Computed values

With HSE06@PBE, we obtain for monoclinic silver carbonate (0 0 1) (4.9 Å slab) an EA of 3.95 eV.
Calculations on AlAs3In2 in I-4m2, No. 119 with DFT-PBE yield a lattice parameter along the a axis of 4.253 Å and a c of 18.10 Å.
Calculations on ordered AlS0.5Se0.5 in P-6m2, No. 187 with LDA+SOC yield a heat of formation of -0.81 eV/atom.
Calculations on delafossite silver indium oxide (11-20) (8.2 Å slab) with DFT-PBEsol yield a γ_surf of 0.96 J m⁻².
Calculations on KNa2S4Sb in I-42m, No. 121 with r²SCAN+D3(BJ) yield a direction-averaged hole mass mh (harmonic mean) of 1.131 m_0.
Calculations on ordered Sn0.5Ge0.5Te in Cm, No. 8 with DFT (r2SCAN) yield a volume of 30.4 Å³/atom.
Calculations on a neutral oxygen vacancy (VO) in calcite calcium carbonate in R-3c, No. 167 (30-atom simulation cell) with DFT (r2SCAN) yield a theoretical widest DOS gap near the Fermi level EF of 3.667 eV and a theoretical E_LUMO − E_HOMO of 3.667 eV.
With DFT (r2SCAN), we obtain for xenotime-type scandium phosphate (1 1 0) (4.7 Å slab) a theoretical lowest direct bandgap of 4.607 eV.
Calculations on MoN2Ta in P3m1, No. 156 with DFT-PBE yield a D(E) averaged from about 0.4 eV below to about 0.4 eV above EF of 0.322 states/eV per atom.
With rev-vdW-DF2, we obtain for V substituting for Nb in NbSnS4 in P3m1 (1 in 4) a lattice parameter along the a axis of 3.528 Å, a c of 11.78 Å, an average distance from the impurity site to the 6 nearest atoms of 2.461 Å and a change in cell volume per atom of -0.250 %.
Calculations on ordered LiBiSe1.5S0.5 (1 0 0) in Imm2, No. 44 (5.6 Å slab) with DFT (LDA) yield a mean NN distance of 2.583 Å, a slab thickness between the outermost nuclei of 3.307 Å and a minimum distance between any two atoms of 2.505 Å.
With DFT-PBEsol, we obtain for the (100) surface of SiO2 in P21 (13.1 Å film) an E_vac − E_VBM of 6.52 eV. Experiment gives SiO2 (amorphous) an ionisation energy of 9.4 eV.
Calculations on SrCaSi4 in P2/c with SCAN yield a theoretical electronic band gap of 0.00 eV.
Calculations on ordered Hf0.5Ti0.5O2 in P21/m, No. 11 with DFT (r2SCAN) yield a lattice parameter along the a axis of 6.182 Å, a lattice constant b of 3.860 Å and a c of 9.312 Å.
With PET-MAD-S 1.6 (machine-learned potential), we obtain for a neutral silicon vacancy (VSi) (site 5 of 9) in Ge5Si9 in R3m, No. 160 (42-atom supercell, Si-rich conditions) a formation enthalpy of 3.28 eV.
Calculations on bismuth on the silicon site (BiSi) (site 3 of 3) in 6H-silicon carbide in P63mc, No. 186 (1 of 24 replaced) with revPBE+D3(BJ) yield a theoretical widest DOS gap near the Fermi level EF of 2.155 eV and a theoretical E_LUMO − E_HOMO of 0.000 eV. Experiment gives undoped SiC (6H, P63mc) a band gap of 2.86 eV (300 K).
With r²SCAN+D3(BJ)-ATM, we obtain for a neutral nitrogen vacancy (VN) (site 1 of 6) in HfN3Zr2 in Cm, No. 8 (36-atom simulation cell) a D(E) averaged from about 0.4 eV below to about 0.4 eV above EF of 0.275 states/eV per atom.
With DFT-PBE, we obtain for Cd6SeS2Te3 in P31m a volume of 31.9 Å³/atom.
Calculations on Fe2O5Sr3 (0 1 0) in Immm, No. 71 (5.7 Å slab) with DFT-PBEsol yield a γ_surf of 1.11 J m⁻².
With PBE+D4, we obtain for a neutral aluminum vacancy (VAl) (next to 4 As) in AlAs2Ga2N in Pm, No. 6 (24-atom simulation cell, with respect to the elemental phases) (remark: doubtful: it includes the strain energy of another functional's geometry) a formation enthalpy of 2.26 eV.
With DFT (r2SCAN), we obtain for CoNi2PtSi4 in P21/m, No. 11 a D(E) averaged from about 0.4 eV below to about 0.4 eV above EF of 0.269 states/eV per atom.
Calculations on GeW (0 0 1) in P213, No. 198 (10.0 Å slab) with DFT-PBE yield a D(E) averaged from about 0.2 eV below to about 0.2 eV above EF of 0.546 states/eV per atom.
With DFT-PBE, we obtain for Sr substituting for Ba in Ba2TiNbO6 in P4/mmm (1 in 6) an energy of substitution of -0.11 eV.
Calculations on SrPbSi2O6 in P4/mmm with DFT-PBE yield a conduction-band effective mass of 0.33 m_0.